* ordered Mg$_{0.5}$Zn$_{0.5}$O in No. 26, Re incorporated on the Zn sublattice (Re$_{Zn}$), ordered alloy: r²SCAN with HSE06 band edges (remark: an unsure finite-size correction; such peaks were too low in GaN) emission peak if radiative (hole capture at charge +2) 1.17 eV
* rhombohedral LaAlO3 in R-3c, Au on La's site: r²SCAN with HSE06 band edges (remark: a lower state may be missing; such peaks were too low in GaN) emission peak if radiative (electron capture at charge 0) 2.11 eV
* luzonite Ga3AlAs4 in P-43m, Pb on Al's site, an ordered alloy: r²SCAN with HSE06 band edges (remark: such peaks were too low in GaN; this method missed its lab check on levels) emission peak if radiative (hole capture at charge 0) 1.21 eV
* ordered Mg$_{0.5}$Zn$_{0.5}$Se in No. 115, F interstitial defect (F$_{i}$), ordered alloy: r²SCAN+rVV10 with HSE06 band edges + a polaron self-interaction correction (remark: a lower state may be missing; a charge may not be stable; such peaks were too low in GaN) emission peak if radiative (electron capture at charge 0) 0.95 eV
* ordered Ga$_{0.75}$Al$_{0.25}$P in No. 215, Pt interstitial defect (Pt$_{i}$), ordered alloy: r²SCAN with HSE06 band edges (remark: a lower state may be missing; such peaks were too low in GaN) emission peak if radiative (electron capture at charge +1) 1.51 eV
* ordered In$_{0.125}$Al$_{0.875}$N in No. 8, Pd interstitial defect (Pd$_{i}$), ordered alloy: r²SCAN with HSE06 band edges (remark: a lower state may be missing; such peaks were too low in GaN) emission peak if radiative (electron capture at charge +1) 2.02 eV
* ordered Hf$_{0.5}$Zr$_{0.5}$O$_{2}$ in No. 2, K incorporated on the Zr sublattice (K$_{Zr}$), ordered alloy: r²SCAN with HSE06 band edges + a polaron self-interaction correction (remark: a charge may not be stable; such peaks were too low in GaN) emission peak if radiative (electron capture at charge -2) 2.22 eV
* MgAl$_{2}$O$_{4}$ spinel in No. 227, Ba incorporated on the Al sublattice (Ba$_{Al}$): r²SCAN with HSE06 band edges + a polaron self-interaction correction (remark: such peaks were too low in GaN; this method missed its lab check on levels) emission peak if radiative (electron capture at charge 0) 3.88 eV